First-principles data

ScB2N3 (P-6m2, no. 187); rev-vdW-DF2; density: 2.834 g/cm³; mean distance to the nearest neighbour: 1.730 Å; lattice constant a: 2.995 Å; lattice constant c: 16.38 Å; mean distance from the Sc site to its 3 nearest neighbours: 1.729 Å
lutetium indium aluminum arsenide LuInAl2As4 (P4/mmm, no. 123); PET-OMAD-S (machine-learned potential); volume: 20.6 Å³/atom
WMoS2Te2 (P3m1, no. 156); GW (G0W0 from PBE); calculated band gap: 0.75 eV
Ta3AlC2 (P63/mmc); PBEsol; lattice constant a: 3.077 Å; lattice constant c: 19.16 Å; density: 12.56 g/cm³; mean distance to the nearest neighbour: 2.293 Å; vs observed: a = 3.09, c = 19.15 Å (MAX phase), density 12.2 g/cm³ (theoretical density from lattice parameters)
CoPt2Si6 (P-3m1); LDA (remark: doubtful: it includes the strain energy of another functional's geometry); formation energy: -0.54 eV/atom
Mg5MnSe2Te4 (Cm, no. 8), on the lattice of Cd5MnSe2Te4; PBE; mean distance to the nearest neighbour: 2.699 Å; mean distance from the Mg site to its 4 nearest neighbours: 2.804 Å
scandium indium nitride Sc3InN4 (C2/m, no. 12); PBEsol; mean electron effective mass: 0.48 m_e
CdZn2HgSe2Te2 (Cmm2, no. 35), +6.75% shear strain between [010] and [100]; r2SCAN; calculated smallest direct gap: 0.519 eV